compound  space group  case  theory  remark  common logarithm of the equilibrium C-to-host atom ratio in solid solution at 100 °C  common logarithm of the equilibrium C-to-host atom ratio in solid solution at 400 °C  common logarithm of the equilibrium C-to-host atom ratio in solid solution at 800 °C
tantalum  P4_2/mnm, tetragonal  interstitial carbon (C_i), P_CH4 = P_H2 = 1 bar, solid solution only, compounds not considered  PBEsol on rescaled r2SCAN geometries  the same calculation in r2SCAN missed its lab check on heats of solution; beyond the dilute limit, so only a formal value  2.4  3.5  4.2